4H-SiC (P63mc), C on Si's site next to C on Si's site, 4H polytype, charge +1, C1 symmetry, local vibrational mode: the 4th highest of 5, in a phonon gap; r2SCAN; share of the mode's kinetic energy (on a C 1.69 Å from the defect's C): 0.24; share of the mode's kinetic energy (on a C 1.67 Å from the defect's C): 0.20; share of the mode's kinetic energy (on a C 1.68 Å from the defect's C): 0.15; share of the mode's kinetic energy (on the defect's C with the longer distance to its nearest C): 0.14